Simulation summary

SrPd [Pnma] | r2SCAN | field gradient Vzz (Sr): -4.19 ×10²¹ V/m² | field gradient's asymmetry (Sr): 0.31 | quadrupole coupling size (Sr): 30.9 MHz | highest NQR line (Sr): 5.11 MHz | field gradient Vzz (Pd): 6.55 ×10²¹ V/m² | field gradient's asymmetry (Pd): 0.45
EuWO4 [I4_1/a] | r2SCAN | effective density of valence states at 300 K: 3.6e+21 per cm³ | distance to the next valence band of its spin: 0.00 eV
Ag3Mg2SnS6 [C2/m] | r2SCAN | resistivity times mean free path along worst axis: 36.4 ×10⁻¹⁶ Ω m²
Rb2CrPu3O12 [C2/m] | r2SCAN | electron mass (at 8° from the normal to the bc plane): 2.5 m_e | electron mass (along b): 3.4 m_e | electron mass (at 8° from c): 5.8 m_e